Simulation summary

At the HISS level, oxygen interstitial (O_i) in amorphous InGaZnO₄ (at a site where it rests at charge 0 as a peroxide ion, with O bonded to Ga at 1.94 Å, In at 2.21 Å, and O bonded to In at 2.10 Å, Zn at 2.17 Å, Fermi level at the conduction band minimum, against ½O2) (remark: a learned potential made the glass; not checked against measurements, and a related check on crystals missed; a single hole may be bound too weakly; one site in one model) shows an E_form, charge state -1 of -0.27 eV.